First-principles data

Ag2NiO2 (C2/m, No. 12), (110) facet, top layer O, then Ag
functional: DFT-r2SCAN
workfunction: 5.29 eV

Ba5Sr4 (I4/mmm, No. 139), (100) facet, top layer Sr, then 2 Ba and BaSr2
functional: DFT-r2SCAN
workfunction: 2.42 eV

MgIrP (P21/c), (001) surface, ending in P over Mg
functional: DFT-r2SCAN
workfunction: 4.68 eV

TaCo2B (P21/c, No. 14), (001) facet, top layer Ta, then B
functional: DFT-r2SCAN
workfunction: 3.76 eV

IrO2 (Pa-3), (100) surface, ending in O over Ir
functional: DFT-r2SCAN
workfunction: 5.51 eV

Ti6Mn5Si (Pmmn, No. 59), (010) facet, top layer 6 Ti, then Mn5Si
functional: DFT-r2SCAN
workfunction: 3.73 eV

zeta′-Ag2Ga, (10-10) facet, top layer a half-occupied layer of Ag2Ga, then Ag
functional: DFT-r2SCAN
workfunction: 4.35 eV

Ru2MnAl (Fm-3m), (100) surface, ending in 2 Ru over MnAl
functional: DFT-r2SCAN
workfunction: 4.01 eV

TbNi2B2 (C2/c, No. 15), (101) facet, top layer NiB, then Tb
functional: DFT-r2SCAN
workfunction: 3.84 eV

Tm6FeSb2 (P-62m), (10-10) surface, ending in Tm over Sb
functional: r2SCAN+rVV10
workfunction: 3.24 eV

BaBi2O6 (Fddd, No. 70), (111) facet, top layer O, then O, Ba and O
functional: DFT-r2SCAN
workfunction: 5.00 eV

La2CuSbS6 (P21/c, No. 14), (11-1) facet, top layer S, then Cu2Sb2
functional: DFT-r2SCAN
workfunction: 5.07 eV

Sc8CO3N3 (R-3m, No. 166), (10-11) facet, top layer 4 Sc, then CON2
functional: DFT-r2SCAN
workfunction: 4.29 eV

Hf6Co16Si7 (Fm-3m), (110) surface, ending in half a plane of Co over 2 Hf
functional: DFT-r2SCAN
workfunction: 4.28 eV

ordered Ba0.5Sr0.5As3 (Cm, No. 8), (110) facet, top layer a half-occupied layer of As, then As and Sr
functional: r2SCAN+rVV10
workfunction: 4.25 eV

La4Pt2Bi (Cmcm, No. 63), (100) facet, top layer La4Pt2Bi, then La4Pt2Bi
functional: DFT-r2SCAN
workfunction: 2.94 eV

C15 CaNi2, (100) facet, top layer Ca, then 2 Ni
functional: DFT-r2SCAN
workfunction: 2.53 eV

Cu2MnTi3S8 (R-3m), (01-12) surface, ending in Cu over Ti2S4
functional: DFT-r2SCAN
workfunction: 5.12 eV

Sc6FeGa2 (P-62m), (0001) surface, ending in Sc3Ga2 over Sc3Fe
functional: DFT-r2SCAN
workfunction: 3.09 eV

Dy4MgRh (F-43m), (100) surface, ending in 2 Mg over Dy
functional: DFT-r2SCAN
workfunction: 3.41 eV

Ca2Ni7 (R-3m, No. 166), (01-12) facet, top layer CaNi2, then 2 Ni
functional: DFT-r2SCAN
workfunction: 3.40 eV

LiHg3 (P63/mmc, No. 194), (10-11) facet, top layer 2 Hg, then LiHg
functional: DFT-r2SCAN
workfunction: 3.94 eV

LaAu3In4 (P4/mmm, No. 123), (100) facet, top layer Au2In2, then LaAuIn2
functional: DFT-r2SCAN
workfunction: 4.43 eV

kagome CoSn, (0001) facet, top layer Co3Sn, then 2 Sn
functional: DFT-r2SCAN
workfunction: 4.34 eV